formula; system; theory; remark; decadic logarithm of the Eyring–Polanyi rate per bond in s⁻¹ at 80 °C with the pre-formed etchant complex at 1 mol dm⁻³
aqueous reaction of HCl with Si(NH2)3–NHSiH3 (a molecular model of silicon nitride) to cleave the Si–N linkage; associative mechanism, 3 additional explicit waters, preformed etchant complex at 1 mol/L; DLPNO-CCSD(T)/CBS//B3LYP-D4 plus ωB97M-V/SMD solvation; "this method missed its lab check; the change with temperature is unreliable; probably overstates the barrier, as another protonated group would leave first; ωB97M-V's Si-N barriers are far below those from measured etch rates"; -7.7